* interstitial O in amorphous InGaZnO4 (cooled at 270 K/ps), at a site where it rests at charge 0 as a peroxide ion, with O bonded to Zn at 1.94 Å, Zn at 1.98 Å, and O bonded to Zn at 1.93 Å, In at 2.15 Å: DD-PBE0 (remark: a learned potential made the glass; not checked against measurements, and a related check on crystals missed; a single hole may be bound too weakly; one site in one model; includes a lasting rearrangement of the glass) transition level below conduction band (-1/-2) 1.43 eV, transition level above valence band (-1/-2) 1.92 eV
* Cl on O's site in amorphous In-Ga oxide (In:Ga = 1:5), at an O site originally bonded to Ga at 1.85 Å, Ga at 1.90 Å, Ga at 1.91 Å: DD-PBE0 (remark: a learned potential made the glass; not checked against measurements; one site in one model; includes a lasting rearrangement of the glass) transition level below conduction band (+1/-1) -0.09 eV
* self-trapped holes (a peroxide at charge +2) in amorphous Ga-Zn oxide (Ga:Zn = 1:2), mean over sites at the top of the valence band: DD-PBE0 (remark: a learned potential made the glass; not checked against measurements, and a related check on crystals missed) transition level below conduction band (+2/0) 2.68 eV, transition level above valence band (+2/0) 1.27 eV
* F on O's site in amorphous Ga-Zn oxide (Ga:Zn = 5:1), at an O site originally bonded to Ga at 1.84 Å, Ga at 1.86 Å, Zn at 2.03 Å: HISS (remark: a learned potential made the glass; not checked against measurements; one site in one model; one of its charges may have a lower form; the ion has left its site, so it's more like an interstitial near a neutral vacancy; it settled at another place or with other bonds) transition level below conduction band (+1/-1) 0.45 eV